First-principles data

Crystal	Space group	System	Functional	Energy barrier for 3D migration [eV]
BiZn₂O₂(PO₄)	Pnma	migration of the zinc interstitial, ion charge: 2, path: the easiest that leads in all three directions	r2SCAN on a learned potential's paths	0.68
LuMoO₄	C2/c	lutetium vacancy hopping, ion charge: 3, path: the easiest that leads in all three directions	r2SCAN+U on a learned potential's paths	4.26
FeB-type manganese monoboride	-	boron vacancy hopping, path: the easiest that leads in all three directions	r2SCAN on a learned potential's paths	3.40
olivine-type calcium orthogermanate	-	migration of the calcium interstitial, ion charge: 2, path: the easiest that leads in all three directions	r2SCAN on a learned potential's paths	1.41
Ca₆Pd₂Bi	Immm	calcium vacancy hopping, path: the easiest that leads in all three directions	r2SCAN on a learned potential's paths	0.68
europium thiosilicate	P2₁/m	europium vacancy hopping, ion charge: 2, path: the easiest that leads in all three directions	r2SCAN on a learned potential's paths	1.69
YPt₂B	P6₂22	migration of the platinum interstitial, path: the easiest that leads in all three directions	r2SCAN on a learned potential's paths	0.37
Cs₂NaCoCl₆	Immm	chlorine vacancy hopping, ion charge: -1, path: the easiest that leads in all three directions	r2SCAN+U+rVV10 on a learned potential's paths	0.77
ZnIn₂SnO₆	R3	oxygen vacancy hopping, ion charge: -2, path: the easiest that leads in all three directions	r2SCAN on a learned potential's paths	1.05
AgMg₂AlS₄	I4̄2m	migration of the silver interstitial, ion charge: 1, path: the easiest that leads in all three directions	r2SCAN on a learned potential's paths	0.78
CaMgAu	Pnma	migration of the gold interstitial, path: the easiest that leads in all three directions	r2SCAN on a learned potential's paths	0.60
YPd₂Si	Pnma	migration of the palladium interstitial, path: the easiest that leads in all three directions	r2SCAN on a learned potential's paths	1.08
copper(II) metaarsenite	P4₂/mbc	copper vacancy hopping, ion charge: 2, path: the easiest that leads in all three directions	r2SCAN on a learned potential's paths	3.08
Sc₂CuIn₈	P4/mmm	migration of the indium interstitial, path: the easiest that leads in all three directions	r2SCAN on a learned potential's paths	1.39
Sr₃LaMn₂W₂O₁₂	P1	oxygen vacancy hopping, ion charge: -2, path: the easiest that leads in all three directions	r2SCAN+U on a learned potential's paths	1.31
PbZrO3	Amm2	Pb migration by the vacancy mechanism, charge: 2, path: the easiest that leads in all three directions	r2SCAN on a learned potential's paths	3.13
ZnBeSe2	I-42d	Se migration by the interstitial mechanism, path: the easiest that leads in all three directions	r2SCAN on a learned potential's paths	0.26
magnesium hexafluoroantimonate	P1̄	fluorine vacancy hopping, ion charge: -1, path: the easiest that leads in all three directions	r2SCAN+rVV10 on a learned potential's paths	0.78
Sr3Sn2O7	Cmcm	O migration by the vacancy mechanism, charge: -2, path: the easiest that leads in all three directions	r2SCAN on a learned potential's paths	1.84
TiRu₇O₁₆	Immm	oxygen vacancy hopping, path: the easiest that leads in all three directions	r2SCAN on a learned potential's paths	1.83
delafossite palladium cobaltate	-	oxygen vacancy hopping, path: the easiest that leads in all three directions	r2SCAN+U on a learned potential's paths	5.55
D022 tantalum trialuminide	-	migration of the aluminum interstitial, path: the easiest that leads in all three directions	r2SCAN on a learned potential's paths	1.84
Sr₅NbN₅	Pbcm	strontium vacancy hopping, ion charge: 2, path: the easiest that leads in all three directions	r2SCAN on a learned potential's paths	1.28
K2S3	Cmc21	K migration by the vacancy mechanism, charge: 1, path: the easiest that leads in all three directions	r2SCAN+rVV10 on a learned potential's paths	0.61